DFT results

## Pa-3 PdSb2(110) on Pm-3m LaAlO3(110)
r2SCAN+rVV10 results
remark: this method failed a lab check: work of separation
work per unit area to separate the interface into two free surfaces: 0.97 J/m^2

## VTe<sub>2</sub>/WS<sub>2</sub> monolayer contact
r2SCAN+rVV10 with HSE06 band edges results
remark: this method failed a lab check: a barrier's change between two contacts, against spectra
electron injection barrier: 1.046 eV
hole injection barrier: 1.02 eV

## YSi on AlGaAs2(110)
r2SCAN with HSE06 band edges results
remark: this method failed a lab check: a barrier's change between two contacts on one III–V crystal; this method failed a lab check: a barrier's change between two nitrides or other such compounds on Si or Ge
electron injection barrier: 0.86 eV
hole injection barrier: 0.88 eV

## ScPd<sub>3</sub>(100) on top of AlInAs<sub>2</sub>(100) [zincblende (110)]
r2SCAN+rVV10 with HSE06 band edges results
remark: this method failed a lab check: a barrier's change between two metals on one substrate
electron injection barrier: 0.63 eV
hole injection barrier: 0.77 eV

## crystalline MoNbC<sub>2</sub> on a-ZrO<sub>2</sub>, interfacial oxygen 4.5 nm⁻²
r²SCAN results
remark: a learned potential made the glass
separated-electrode WF: 5.281 eV

## VNi<sub>2</sub>Ga/4H-SiC(000-1) Schottky contact
r²SCAN results
specific interface energy γ<sub>i</sub>: 1.58 J/m^2

## rhombohedral LiCoO2(10-14) on a tetragonal Ba2ZrO4(110) substrate
r2SCAN+rVV10 results
work per unit area to separate the interface into two free surfaces: 0.89 J/m^2
shortest interfacial contact distance: 1.90 Å
interfacial dipole shift: 0.48 eV

## Pm-3m NiAl(111) on P-3m1 La2O2S(0001)
r2SCAN+rVV10 results
remark: this method failed a lab check: work of separation
work per unit area to separate the interface into two free surfaces: 2.48 J/m^2

## In<sub>2</sub>Se<sub>3</sub>(10-10) covered by SrWO<sub>4</sub>(101)
r2SCAN+rVV10 results
work per unit area to separate the interface into two free surfaces: 0.50 J/m^2
shortest interfacial contact distance: 2.18 Å
interfacial dipole shift: -1.63 eV

## Ge_Ga or Ge_In substitutional defect at the TiN(001)/In<sub>0.5</sub>Ga<sub>0.5</sub>As(001) interface, 1.44×10¹⁴ per cm²
r²SCAN results
remark: an idealized interface; this method failed its lab check on Si and Ge
energy difference ΔE (In site in the 2nd In<sub>0.5</sub>Ga<sub>0.5</sub>As atomic plane minus main interfacial site): 0.14 eV

## NiGe/ZnO(0001) Schottky contact
r²SCAN results
specific interface energy γ<sub>i</sub>: 1.44 J/m^2

## TiCu<sub>2</sub>Al/6H-SiC(0001) Schottky contact
r²SCAN results
specific interface energy γ<sub>i</sub>: 2.00 J/m^2